crystal, system, theory, remark, "A_iso(C-13) at the site of maximum spin density, q = -1 [MHz]"
interstitial O near the interface of SiO2 on 4H-SiC(11-20), "1.1 Å into the 4H-SiC from interface 2, bonded to 2 Si at charge 0, bonded to 2 Si at charge -2", HSE, one site in one model; its rebonding leaves an atom further out short of a bond; its depth differs with its charge; this method missed its lab check, 99.9